1. rutile TiO2 with 1 Al for Ti and 1 Ta for Ti in 8 formula units, lowest arrangement found, (110) film at 0% biaxial strain, space group Cm, the ideal rutile cell's axes a ≤ b, single domain at 0 K and fixed strain: r²SCAN+rVV10 with PBEsol's Born charges and ε∞ (remark: this method missed its lab check; for one orientation of the dopants; seems to include a switch that may be irreversible; the cell is polar, so this may be a frozen ferroelectric's response; r2SCAN+rVV10 missed a lab check of how strain shifts anatase's soft mode; undoped rutile TiO2 comes out much too soft) polarization induced by 1 MV/cm (normal to the film, in the softer sense) 22.84 μC/cm², energy density stored at 1 MV/cm (normal to the film, in the softer sense) 6.74 J/cm³
2. NaCl-type MgO with 1 Be substituted for Mg per 16 formula units, (001) film at -2% biaxial strain, space group Cm, pseudocubic axes a ≤ b, single domain at 0 K and fixed strain: LDA (remark: not checked against measurements; r2SCAN+rVV10 missed a lab check of how strain shifts anatase's soft mode; r2SCAN+rVV10 misses the rise in permittivity seen in real (Be,Mg)O films) polarization induced by 1 MV/cm (normal to the film, in the softer sense) 0.98 μC/cm², energy density stored at 1 MV/cm (normal to the film, in the softer sense) 0.49 J/cm³
3. rutile TiO2 with 2 Al for Ti and 1 O vacancy in 8 formula units, lowest arrangement found, (100) film at -2% biaxial strain, space group P1, the ideal rutile cell's axes, single domain at 0 K and fixed strain: LDA (remark: the same calculation in r2SCAN+rVV10 missed its lab check; r2SCAN+rVV10 missed a lab check of how strain shifts anatase's soft mode; undoped rutile TiO2 comes out much too soft) polarization induced by 1 MV/cm (normal to the film, in the softer sense) 3.22 μC/cm², energy density stored at 1 MV/cm (normal to the film, in the softer sense) 1.66 J/cm³
4. Hf-substituted anatase TiO2 (1 Hf on Ti sites per 8 formula units), (101) film at +2% biaxial strain, space group P1, the ideal anatase cell's axes, single domain at 0 K and fixed strain: r²SCAN+rVV10 with PBEsol's Born charges and ε∞ (remark: this method missed its lab check; the cell is polar, so this may be a frozen ferroelectric's response; r2SCAN+rVV10 missed a lab check of how strain shifts anatase's soft mode) polarization induced by 1 MV/cm (normal to the film, in the softer sense) 4.51 μC/cm², energy density stored at 1 MV/cm (normal to the film, in the softer sense) 2.23 J/cm³